We ran r2SCAN+rVV10 on I41/a CaWO4(112) on P63mc CdSe(10-10), fit 2 and found that its ideal work of separation is 0.620 J/m2, its minimum interfacial distance is 2.30 angstrom and its interface dipole barrier is -0.218 eV.